Simulation summary

crystal & space group & theory & resistivity × MFP, worst axis [×10⁻¹⁶ Ω m²] \\
\hline
Y4Mg5Co2 & P2/m & r²SCAN & 45.9 \\